First-principles data

[HSE06] tetragonal gadolinium niobate, +1.2% biaxial strain in the (001) plane: largest atomic spin magnetic moment = 6.844 μ_B
[HSE06] zinc-blende manganese telluride, +0.75% biaxial strain in the (111) plane: largest atomic spin magnetic moment = 4.535 μ_B; vs experimental value: unstrained MnTe (NiAs type, P63/mmc): ordered moment = 5 μB (for Mn)
[MVS] CNaO5Pu (P63/mmc), +3.6% biaxial strain in the (11-20) plane: largest atomic spin magnetic moment = 3.271 μ_B
[TASK] MgO6V2Zr (R3), spins alternating (10-10) planes: largest atomic spin magnetic moment = 1.934 μ_B
[r²SCAN] Rb2FeF5 (P4/mmm), +3% uniaxial strain along [001]: largest atomic spin magnetic moment = 4.221 μ_B, energy difference ΔE with respect to the unstrained lattice = 4.325 meV/atom, uniaxial stress (tension positive) = 2.533 GPa; vs experimental value: unstrained Rb2FeF5 (Pnma): ordered moment = 3.4 μB (for Fe, extrapolated to low temperature, non-collinear, neutron diffraction)
[r²SCAN] ErO8Rb3V2 (P-3m1) (remark: not the ground state): largest atomic spin magnetic moment = 2.928 μ_B
[HISS] CrCl2 (P21): largest atomic spin magnetic moment = 3.617 μ_B; vs experimental value: CrCl2 (distorted rutile, Pnnm): ordered moment = 3.86 μB (for Cr)
[PBEsol] Cl5CuFr2 (P4/mmm), -1.5% biaxial strain in the (001) plane (remark: doubtful: the k-mesh, or the interpolation on it, may be too coarse): largest atomic spin magnetic moment = 0.270 μ_B